DFT results

PET-OMat-S (machine-learned potential) predicts that a neutral In vacancy defect (site 2 of 2) in In2ScN3 (P3m1, trigonal) (supercell size: 24 atoms, reference: pure elements) has an E_f of 5.79 eV. HSE03 predicts that TaTiSi (P4/mbm) has an atomic volume of 15.6 A^3/atom. MS0 gives a neutral Zr vacancy defect in a sheet of TiZr3S8 (calculated in a cell of 36 atoms) an electron affinity (EA) of 5.28 eV. r²SCAN gives a (100) slab of MnCr5 (~13 Å thick ({100} of the parent cubic lattice), outermost Cr replaced by Fe) (remark: doubtful: the cells may be in different spin or electronic states, so their differences needn't come from the stated change) a net spin moment of 1.08 μB/atom.